* orthorhombic Pt1 Si2 Zr1 in Cmcm: r²SCAN interband ε2 at 3 eV 14, interband ε2 at 5 eV 9.6
* WCo2Ni6 in C2/m: r²SCAN average Bader charge of W 0.80 e, average Bader charge of Co 0.01 e, average Bader charge of Ni -0.14 e
* Y(HSeO3)(SeO3)·2H2O in P212121: r2SCAN+rVV10 CBM effective mass 5.70 mₑ
* monoclinic Cl2 Ru1 Te8 in C2/c: r2SCAN+rVV10 Cl 3p PDOS per atom integrated over occupied states 5.6, occupied Cl 3p band centre relative to the VBM -2.62 eV
* Ca3SnBr8 in R-3m: r2SCAN+rVV10 volume 32.6 Å³/atom
* orthorhombic Cu4 Ge4 Zr3 in Immm: r²SCAN principal EFG component Vzz at the Cu site -1.56 ×10²¹ V/m², EFG asymmetry parameter η at the Cu site 0.52, magnitude of the Cu quadrupole coupling constant 8.29 MHz, maximum copper nuclear quadrupole resonance (NQR) frequency 4.33 MHz
* BaInAs in Pnma: r2SCAN+rVV10 CIE L* 71, redness (a*) -1, colour coordinate b* -1, chroma in the CIE L*a*b* colour space 1
* La8RhIr5 in I-4: r²SCAN elastic shear modulus 18.9 GPa, tensile modulus 52.1 GPa, Poisson ratio (ν) 0.38, calculated density 9.94 g/cm3, modulus of hydrostatic compression 70.2 GPa, elastic anisotropy (universal index) 0.71
* rhombohedral RbCmO2 in R-3m: r²SCAN Rb 4p PDOS per atom integrated over occupied states 5.9, occupied Rb 4p band centre relative to the VBM -11.27 eV, Cm 6d PDOS per atom integrated over occupied states 1.2, occupied Cm 6d band center relative to the VBM -2.92 eV, Cm 5f PDOS per atom integrated over occupied states 7.1, occupied Cm 5f band center relative to the VBM -1.22 eV
* MnRuIr4 in Pmmm: r²SCAN average Bader volume of Mn 9.4 Å3, average Bader volume of Ru 12.7 Å3, average Bader volume of Ir 15.3 Å3
* Sm2Si2O7 in P-1: r²SCAN formation energy -3.47 eV/atom
* monoclinic C3 Cs1 N3 Ni1 S3 in P21/c: r²SCAN largest sphere-integrated spin magnetisation 1.57 Bohr magnetons, average spin splitting within 1 eV below the valence band maximum 0.005 eV, mean spin-splitting energy over the first 1 eV of the unoccupied bands 0.00 eV, stabilization energy of the best altermagnetic state over the best competing magnetic state 0.2 meV per magnetic atom
* orthorhombic Ag1 Pd6 Sc5 in Immm: r²SCAN optical absorption per unit volume of a small spherical particle in water between 400 and 700 nm 27 μm²/μm³, optical absorption per unit volume of a small spherical particle in water between 700 and 1350 nm 5.8 μm²/μm³
* Ba2Ag6Ga3 in P-62m: r²SCAN formation energy -0.20 eV/atom
* ZnMn3O10 in P-1: r2SCAN+U+rVV10 elastic stiffness constant C45 -0.5 GPa, elastic stiffness constant C46 2.1 GPa, elastic stiffness constant C56 1.6 GPa
* CsAlCr2O8 in C2/m: r2SCAN shifted to the HSE06 gap absorption threshold for vertical transitions at α = 1 μm⁻¹ 3.87 eV, theoretical absorption onset energy minus bandgap 0.15 eV, absorption threshold for vertical transitions at α = 10 μm⁻¹ 3.94 eV, coefficient of direct absorption for 589 nm light 0.00 per μm, η_max of an ideal 0.5 μm thick solar cell (direct transitions only) 0.2 %
* tetragonal Al1 Co3 Ga2 in P4/mmm: r²SCAN interband ε2 at 0.5 eV 23, interband ε2 at 0.75 eV 21, interband ε2 at 1 eV 22, interband ε2 at 1.25 eV 22, interband ε2 at 1.5 eV 19, interband ε2 at 2 eV 16
* cubic Cu4 Pd1 Yb1 in F-43m: r²SCAN Yb 5d PDOS per atom integrated over occupied states 2.3, ytterbium 5d band centre (filled states only, Fermi level at zero) -3.36 eV, Yb 4f PDOS per atom integrated over occupied states 13.7, ytterbium 4f band centre (filled states only, Fermi level at zero) -0.30 eV, Pd 4d PDOS per atom integrated over occupied states 9.4, palladium 4d band centre (filled states only, Fermi level at zero) -2.67 eV
* tetragonal Bi2 F2 O1 Sr2 Ti2 in I4/mmm: r²SCAN (remark: With all its spins parallel, the crystal lies 34 meV per spin above this order in r2SCAN, which is far more than in the model. So its spins don't follow the model, and none of these values can be relied on) θCW 96 K
* rhombohedral As2 Co2 Eu1 O8 in R-3, 151Eu nuclear gamma resonance (NGR) spectrum: r²SCAN isomer shift (IS) at the Eu site relative to EuF3 -14.3 mm/s, signed quadrupole coupling constant (QCC) of Eu 3.47 mm/s, principal EFG component Vzz at the Eu site 2.76 ×10²¹ V/m², EFG asymmetry parameter η at the Eu site 0.00
* Na4P2Se6 in Cmce: r2SCAN+rVV10 valence-band separation Ev1 − Ev2 0.01 eV
* Ni3B7O13Cl in F-43c: r2SCAN+U average Bader charge of Ni 1.40 e, average Bader charge of B 2.44 e, average Bader charge of O -1.58 e, average Bader charge of Cl -0.71 e
* La6Rh3Pd in P21/m: r²SCAN maximum ρλ over the transport axes 37.8 ×10⁻¹⁶ Ω m²
* Sc6CrGa2 in P-62m: r²SCAN Ga 4p PDOS per atom integrated over occupied states 2.8, gallium 4p band centre (filled states only, Fermi level at zero) -1.85 eV